Simulation summary

DFT (LDA) gives tetragonal TiMoN(110) surface (I4_1md) (thickness t = 4.4 Å) a density of states within about 0.2 eV of the Fermi level of 0.992 states/eV per atom.